Computed values

Q: What does AM05 give for CrPSiO (Pmc2₁, no. 26) (two-up, two-down spin sequence)?
A: The magnetic moment per atom is 0.0 μB/atom.

Task: estimate the WC result for EuAg₂Ga₂ (I4/mmm, no. 139).
Answer: magnetic moment per atom 1.4 μB/atom

Task: estimate the LDA result for Mn₃N₂ (I4/mmm, no. 139) (uniaxial strain ε = +3% along [001]) (remark: not the ground state).
Answer: magnetic moment per atom 1.3 μB/atom

Task: estimate the WC result for RbMnBi (P4/nmm, no. 129) (remark: not the ground state).
Answer: magnetic moment per atom 1.5 μB/atom

Task: estimate the HSE06 result for Sr₂LaRuO₆ (P1̄, no. 2) (at the lattice parameters of Ba₂LaRuO₆).
Answer: magnetic moment per atom 0.3 μB/atom

Q: What does r²SCAN give for CoAl₂SO₈ (Cmmm, no. 65) (-1.6% equibiaxial strain in (001))?
A: The magnetic moment per atom is 0.1 μB/atom.

Task: estimate the PBEsol+SOC result for Ni₅AuIn₂ (I4/mmm, no. 139).
Answer: magnetic moment per atom 0.1 μB/atom

Q: What does PBEsol give for FeCuC5N6O (I4mm) (+1.6% biaxial strain in the (110) plane)?
A: The magnetic moment per atom is 0.1 μB/atom.

Task: estimate the BEEF-vdW result for FeNi₄Zn₃ (P4/mmm, no. 123) (-1% equibiaxial strain in (001)).
Answer: magnetic moment per atom 0.4 μB/atom

Task: estimate the BLYP result for Ir₅Co (Amm2, no. 38) (all spins aligned parallel).
Answer: magnetic moment per atom 0.4 μB/atom

Task: estimate the r²SCAN result for NiTa₂O₆ (P4̄2₁m, no. 113).
Answer: magnetic moment per atom 0.2 μB/atom

Q: What does mBEEF give for PdCrSe₄ (P2/m, no. 10) (ferromagnetic order)?
A: The magnetic moment per atom is 0.4 μB/atom.

Task: estimate the PBEsol result for Ti₂FeCo₂ (Immm, no. 71).
Answer: magnetic moment per atom 0.3 μB/atom

Task: estimate the PBEsol+U+SOC result for RbPrS2 (R-3m) (-0.75% biaxial strain in the (0001) plane).
Answer: magnetic moment per atom 0.5 μB/atom

Task: estimate the HISS result for CoCuAuAgSn₄ (Cm, no. 8).
Answer: magnetic moment per atom 0.2 μB/atom

Task: estimate the LDA result for ZrNi₇ (P6̄m2, no. 187).
Answer: magnetic moment per atom 0.1 μB/atom